First-principles data

## Fe2PtCo [Pmmm]
PBEsol results
formation energy: -0.1 eV/atom

## SnGeS₂ [P4/mmm, No. 123]
r2SCAN results
formation energy: -0.2 eV/atom

## Mg₆SeTe₅ [Cm, No. 8]
PBE+D3 results
remark: doubtful: it includes the strain energy of another functional's geometry
formation energy: -0.9 eV/atom

## Co3N4 [Fd-3m]
PBEsol results
remark: doubtful: it includes the strain energy of another functional's geometry
formation energy: 0.2 eV/atom

## Ba3ZrSn2O9 [P4/mmm]
LAK results
remark: doubtful: it includes the strain energy of another functional's geometry
formation energy: -2.9 eV/atom

## titanium nickel silicide TiNiSi₄ [F222, No. 22]
WC results
remark: doubtful: it includes the strain energy of another functional's geometry
formation energy: -0.3 eV/atom

## platinum nickel germanide PtNiGe₂ [Pmn2₁, No. 31]
PBE results
formation energy: -0.3 eV/atom

## strontium hafnium zirconium oxide Sr₃Hf₂ZrO₉ [P-3m1, No. 164]
PBE results
remark: doubtful: it includes the strain energy of another functional's geometry
formation energy: -3.4 eV/atom